Calculated properties

crystal  symmetry  case  functional  atomic volume [Å^3/atom]
Sn₂Ni₃Cu₂  C2/m  (001) biaxial strain, ε = -0.75%  r²SCAN  16